According to DFT-r2SCAN, cubic gallium(III) antimonide (Pa3̄, No. 205) (-0.8% equibiaxial strain in (111)) has a volume per atom of 26 Å^3/atom.
According to DFT (LDA), triclinic C₂₀H₁₀I₈O₄ (P1̄, No. 2) (remark: doubtful) has a hole eff. mass (directional harmonic avg.) of 1.815 m_e.
According to PBEsol+DMFT, V3Te4Se2 (P3m1) has a max. long-lived d moment (PM state) of 0.889 Bohr magnetons, an instantaneous d-shell moment (maximum over sites) of 2.038 Bohr magnetons and a ratio of the quasiparticle effective mass to the band mass of 1.928.
According to GW (G0W0@r²SCAN), MgCd2Hg2Te5 (Imm2) (+4.5% biaxial strain in the (001) plane) has a computed minimum direct band gap of 0.716 eV.
According to MS2, HfZrSi2C4 (P3m1) has a median energy of optical excitations of 3.635 eV.
According to rSCAN, orthorhombic Au₆InSn (Cmmm, No. 65) (applied [100]–[010] shear of +0.75%) has a N(E) within ~0.2 eV of EF of 0.346 states/eV per atom.
According to DFT-PBEsol, tetragonal Ca₂AlGaN₂ (I4̄m2, No. 119) has an E_form of -0.9 eV per atom.
According to GAM, hexagonal InGaS₃ (P6₁, No. 169) (P = 3 GPa) has a hole eff. mass (directional harmonic avg.) of 1.839 m_e.
At the DFT-r2SCAN level, monoclinic Cu₂ZnSiSSe₃ (Cc, No. 9) shows a hole eff. mass (directional harmonic avg.) of 0.427 m_e and a relative energy taking the Cm atomic ordering with 67% unlike-species pairs as zero of 3.057 meV per atom.
At the rSCAN level, tetragonal CoRu₂Cu (P4/mmm, No. 123) shows a net spin moment of 0.5 μB per atom.
According to DFT-PBEsol, Ca3In2O6 (I4/mmm) has a volume per atom of 14 Å^3/atom.
At the DFT-PBEsol level, cubic Sr₂CdSeO₆ (Fm3̄m, No. 225) shows a lowest optical phonon frequency at Γ (imaginary shown as negative) of -171.9 1/cm.